Computed values

We ran DFT-r2SCAN on O at the Mo Σ3 (112) symmetric tilt GB with [1-10] tilt axis (bcc) (substituting on the most open Mo site, one solute atom per 0.73 nm²) (remark: this method missed its lab check; the solute relaxes over 1 Å off that site) and found that its solute segregation energy, referenced to an interstitial site in bulk Mo (negative values favour segregation) is 0.22 eV. We ran DD-r2SCAN on a substitutional Tc atom in Si (in its lowest form at each charge) and found that its relaxation volume of the defect with charge -1, electron chemical potential at the VBM is -0.4 Å³, its relaxation volume in charge state -1 with the Fermi level at the conduction band minimum is 2.3 Å³, its sensitivity of the defect formation energy to biaxial tensile strain in the (001) plane, charge state -1, electron chemical potential at the VBM is 3 meV/% and its dE^f/dε under [110] uniaxial tension, charge state -1, E_F = E_V is 1 meV/%. When Cu₃AsSe₄ (space group I-42m, no. 121) (r2SCAN structure) is calculated with r2SCAN + Boltzmann transport with a constant relaxation time (remark: this method missed its lab check on Hall coefficients for a constant mean free path; a component's sign depends on the scattering that is assumed), the ordinary low-field Hall coefficient R_H for B ∥ a at 295 K (negative for electrons) is 5.37 ×10⁻¹⁰ m³/C, the low-field ordinary Hall coefficient R_H at 295 K for B ∥ c is -1.92 ×10⁻¹⁰ m³/C and the orientation-averaged normal Hall coefficient at 295 K (low field, negative for n-type conduction) is 2.94 ×10⁻¹⁰ m³/C. We ran ωB97X-D3(BJ) on gaseous Mg(NHMe)2⁻ (doublet, anion of: bis(methylamido)magnesium) and found that its zero-point vibrational energy is 2.845 eV.